Co2Fe (space group C2/c), under uniaxial strain of +1.2% in the [010] direction by PBEsol+DMFT → largest screened d-shell local moment in the paramagnetic phase 1.361 μB, largest instantaneous d-shell magnetic moment 2.216 μB, quasiparticle mass enhancement factor m*/mb 2.253
Mn2FeSi (space group F-43m) by PBEsol+DMFT (remark: not the ground state) → largest screened d-shell local moment in the paramagnetic phase 2.720 μB, largest instantaneous d-shell magnetic moment 3.067 μB
Ta2NiIrPt2Zn2 (space group C222) by PBEsol+DMFT → largest screened d-shell local moment in the paramagnetic phase 0.248 μB, largest instantaneous d-shell magnetic moment 1.014 μB, quasiparticle mass enhancement factor m*/mb 1.270
Sr2RuRhSi2 (space group P-4m2) by PBEsol+DMFT → largest screened d-shell local moment in the paramagnetic phase 0.073 μB, largest instantaneous d-shell magnetic moment 1.385 μB, quasiparticle mass enhancement factor m*/mb 1.031
SrTi2C2 (space group I4/mmm) by PBEsol+DMFT → largest screened d-shell local moment in the paramagnetic phase 0.102 μB, largest instantaneous d-shell magnetic moment 1.552 μB, quasiparticle mass enhancement factor m*/mb 1.137
LiTiPdIn (space group F-43m) by PBEsol+DMFT → largest screened d-shell local moment in the paramagnetic phase 0.057 μB, largest instantaneous d-shell magnetic moment 1.693 μB
HfV2InC (space group P4/mmm) by PBEsol+DMFT → largest screened d-shell local moment in the paramagnetic phase 0.447 μB, largest instantaneous d-shell magnetic moment 1.911 μB, quasiparticle mass enhancement factor m*/mb 1.393
CaLaRuCu (space group Amm2) by PBEsol+DMFT → largest screened d-shell local moment in the paramagnetic phase 0.106 μB, largest instantaneous d-shell magnetic moment 1.436 μB, quasiparticle mass enhancement factor m*/mb 1.117